{"compound": "Zr2Pd2N", "space_group": "P-3m1", "method": "r2SCAN meta-GGA", "magnetization M [μB per atom]": 0.00}
{"compound": "LuZnBe(PO4)F4", "space_group": "I-4m2", "method": "r2SCAN meta-GGA", "magnetization M [μB per atom]": 0.00}
{"compound": "Pr2Ni2Br", "space_group": "P63/mmc", "method": "r2SCAN+rVV10", "remark": "4f moments left out; the magnetic order is undecided", "magnetization M [μB per atom]": 0.10}
{"compound": "Na8GdGa5Ge6O24(BH4)2", "space_group": "P-4", "method": "r2SCAN meta-GGA", "remark": "the magnetic order is undecided", "magnetization M [μB per atom]": 0.13}